Simulation summary

Task: estimate the DD-PBE0 on HSE06 geometries result for a defect pair of silicon on the gallium site and carbon on the oxygen site (SiGa–CO) in β-Ga2O3 (C2/m) (charge 0, spin 1/2, on the Ga site with 4 O at a mean 1.84 Å and the O site with 3 Ga at a mean 1.87 Å, about C1 symmetry, nucleus: C with 1 Si at 1.77 Å and 2 Ga at 1.89 to 1.94 Å, part of the defect and with the most spin).
Answer: isotropic ¹³C hyperfine coupling a 77.0 MHz, axial ¹³C hyperfine coupling b (A∥ = a + 2b) 69.6 MHz and net spin on the atom (in its Voronoi cell) 0.800 electrons

Task: estimate the r²SCAN result for the Mn-S pair (Mn on Cu's site and S on Cu's site) in Cu (Fm-3m) (108-site supercell, pair separation 3.60 Å, lattice-site separation 3.57 Å, 4 common host neighbors).
Answer: change in the relaxation volume on pairing 0.0 Å³, largest displacement of a host atom 0.05 Å, Bader charge of Mn 0.71 e, shortest Mn-Cu distance 2.55 Å, displacement of Mn off the lattice site 0.03 Å and Bader charge of S -0.75 e

Q: What does r²SCAN give for an O atom (bonded to 3 In and 1 Zn; 2.75 Å from the defect) at interstitial H (charge -1; as H on metal; nearest metals In at 1.9 Å, In at 2.0 Å, In at 2.8 Å, Zn at 3.0 Å and In at 3.2 Å) in amorphous In-Zn mixed oxide with a molar In-to-Zn ratio of 5:1 (remark: not checked against measurements; a learned potential made the glass; usually not the lowest form at this charge; includes a lasting rearrangement of the glass; without the cell's charged background, about 0.2 eV higher per unit of positive charge; with the core hole its sign may differ)?
A: The initial-state O 1s binding-energy shift (relative to its element's mean in the defect-free film) is 0.46 eV and the initial-state O 1s binding-energy shift (relative to the same atom without the defect) is -0.13 eV.

Q: What does CCSD(T)//ωB97X-D3(BJ) give for the gas-phase dissociative ionization e⁻ + SnMe2(NMe2) → SnMe(NMe2) + CH3⁺ + 2 e⁻ (remark: not checked against measurements)?
A: The thermochemical threshold energy at 0 K is 10.97 eV.

Task: estimate the r²SCAN-D4//ωB97X-D3(BJ) result for the gas-phase dissociative electron attachment e⁻ + ScCl2(NEt2) → ScCl(NEt2)⁻ (rearranged) + Cl (remark: not checked against measurements).
Answer: thermochemical threshold energy at 0 K 4.53 eV

Task: estimate the transition-state theory on r²SCAN+rVV10 result for the reaction Si-O + HF → Si-F + H-O of one molecule with one Si-O bond in vitreous CaMgSi2O6 (representative scissile bond of 1.65 Å, attacked Si center 4-fold coordinated by O, departing O 2-fold by Si with a bond angle of 121°) (remark: not checked against measurements; a learned potential made the glass; other bonds change too; the search is unsure in glasses with a metal; rough, as the saddle's unstable mode wasn't resolved; no tunnelling or back reaction).
Answer: log10 of the rate per bond in s⁻¹ (in equilibrium with the gas at 1 bar, 400 °C) -2.8 and log10 of the rate per bond in s⁻¹ (in equilibrium with the gas at 1 bar, 900 °C) 0.7

Q: What does r²SCAN give for 3C-SiC (F-43m) with Cd on 3.12% of the Si sites (1.5×10²¹ cm⁻³) (periodic array of neutral dopants, at the undoped r2SCAN lattice, no spin-orbit coupling) (remark: not checked against measurements; one dopant per cell can't show mixed charge states)?
A: The number of free carriers per dopant in the host's bands is 0.00.

Task: estimate the LDA on r²SCAN+rVV10 geometries result for an MFM capacitor at 0 V (ferroelectric: tetragonal P4mm PbTiO3 (001), both electrodes: Pt (001)) (17 cation planes thick, ending in TiO2, fcc Pt strained to fit the film, abrupt single-domain model, with Al in place of all the outermost cations at its top interface, polarized toward the top interface, reached by spontaneous reversal from the opposite polarity) (remark: the same calculation in HSE06 missed its lab check; carriers spilled into the film in r2SCAN+rVV10, so barriers and fields reflect a pinned band edge, not the interface).
Answer: electron barrier (interface that the polarization points away from) 0.48 eV, electron barrier (interface that the polarization points toward) -0.14 eV, hole barrier (interface that the polarization points away from) 1.11 eV and hole barrier (interface that the polarization points toward) 1.73 eV